First-principles data

monoclinic ordered PdTe₀.₅Se₁.₅ (Pc), -1.5% biaxial strain in the (001) plane / optB86b-vdW / electronic density of states near the Fermi level (within about 0.4 eV): 0.565 states/eV per atom
cubic perovskite BaNbO₃ / r2SCAN meta-GGA (remark: doubtful: two programs disagree under PBEsol) / Poisson's ratio (Hill): 0.276 / longitudinal sound speed in the polycrystalline material: 6.855 km s⁻¹
trigonal ordered Mg₀.₅Hg₀.₅O (P3m1) / r2SCAN meta-GGA / cell volume per atom: 14.4 Å³/atom
orthorhombic ordered Zr₀.₅Ti₀.₅Si (Pmc2₁), -0.5% uniaxial strain along [001] / GGA-PBEsol / longest Si–X distance (X = first-shell neighbor): 2.849 Å / average lateral strain: 0.138 %